P-4m2 Ga2AsP(100) [zincblende (110)] on I41/a SrZnF4(001), fit 2 was studied in r2SCAN+rVV10 with HSE06 band edges, where its valence band discontinuity ΔEv (positive if higher in the film) equals 4.84 eV and its conduction band discontinuity ΔEc (positive if higher in the film) equals -1.06 eV. Within r2SCAN+rVV10 with HSE06 band edges, the Sc2Si2O7(110)/Si(111) heterojunction is found to have a valence band discontinuity ΔEv (positive if higher in the film) of -3.93 eV and a conduction band discontinuity ΔEc (positive if higher in the film) of 1.34 eV. the GaP(110)/Sc2S3(001) heterojunction was studied in r2SCAN+rVV10 with HSE06 band edges, where its valence band discontinuity ΔEv (positive if higher in the film) equals 1.04 eV and its conduction band discontinuity ΔEc (positive if higher in the film) equals 1.32 eV. Within r2SCAN+rVV10 with HSE06 band edges, Ia-3 La2O3(110) on P-4m2 Si3Ge(112) [diamond structure (110)] is found to have a valence band discontinuity ΔEv (positive if higher in the film) of -3.42 eV and a conduction band discontinuity ΔEc (positive if higher in the film) of 0.666 eV. the Rb2TeCl6(110)/GaAs(110) heterojunction was studied in r2SCAN+rVV10 with HSE06 band edges, where its valence band discontinuity ΔEv (positive if higher in the film) equals -2.45 eV and its conduction band discontinuity ΔEc (positive if higher in the film) equals -0.679 eV. Within r2SCAN+rVV10 with HSE06 band edges, the CuCrO2(1-102)/cubic SrZrO3(100) heterojunction is found to have a valence band discontinuity ΔEv (positive if higher in the film) of 1.76 eV and a conduction band discontinuity ΔEc (positive if higher in the film) of 0.169 eV. the La2O2S(01-11)/RbHoSe2(10-14) heterojunction, fit 3 was studied in r2SCAN+rVV10 with HSE06 band edges (remark: 4f levels left out), where its valence band discontinuity ΔEv (positive if higher in the film) equals -1.26 eV and its conduction band discontinuity ΔEc (positive if higher in the film) equals 0.254 eV. the c-BN(110)/Sb2S3(100) heterojunction was studied in r2SCAN+rVV10 with HSE06 band edges, where its valence band discontinuity ΔEv (positive if higher in the film) equals -1.50 eV and its conduction band discontinuity ΔEc (positive if higher in the film) equals 2.51 eV. the CaF2(110)/Y2MoO6(010) heterojunction, fit 2 was studied in r2SCAN+rVV10 with HSE06 band edges, where its valence band discontinuity ΔEv (positive if higher in the film) equals -3.00 eV and its conduction band discontinuity ΔEc (positive if higher in the film) equals 3.17 eV. Pm-3m BaZrO3(100) on I4/mmm Ba2PbO4(001) was studied in r2SCAN+rVV10 with HSE06 band edges, where its valence band discontinuity ΔEv (positive if higher in the film) equals -0.356 eV and its conduction band discontinuity ΔEc (positive if higher in the film) equals 1.91 eV. the CsPbF3(110)/trigonal SiO2(01-11) heterojunction was studied in r2SCAN+rVV10 with HSE06 band edges, where its valence band discontinuity ΔEv (positive if higher in the film) equals 3.50 eV and its conduction band discontinuity ΔEc (positive if higher in the film) equals -1.61 eV. the TmN(100)/MgSb2O6(100) heterojunction was studied in r2SCAN+rVV10 with HSE06 band edges (remark: 4f levels left out), where its valence band discontinuity ΔEv (positive if higher in the film) equals 2.16 eV and its conduction band discontinuity ΔEc (positive if higher in the film) equals -0.175 eV. the ZnTe(100)/ZnGa2Te4(100) heterojunction was studied in r2SCAN+rVV10 with HSE06 band edges, where its valence band discontinuity ΔEv (positive if higher in the film) equals 1.44 eV and its conduction band discontinuity ΔEc (positive if higher in the film) equals 1.94 eV. Fd-3m Si(111) on Cmc21 Si2N2O(010) was studied in r2SCAN+rVV10 with HSE06 band edges, where its valence band discontinuity ΔEv (positive if higher in the film) equals 2.36 eV and its conduction band discontinuity ΔEc (positive if higher in the film) equals -3.18 eV. the HfS2(0001)/AgAlTe2(101) heterojunction was studied in r2SCAN+rVV10 with HSE06 band edges, where its valence band discontinuity ΔEv (positive if higher in the film) equals -1.22 eV and its conduction band discontinuity ΔEc (positive if higher in the film) equals -1.34 eV. Within r2SCAN+rVV10 with HSE06 band edges, the MgO(100)/GaS(0001) heterojunction is found to have a valence band discontinuity ΔEv (positive if higher in the film) of -0.307 eV and a conduction band discontinuity ΔEc (positive if higher in the film) of 4.11 eV.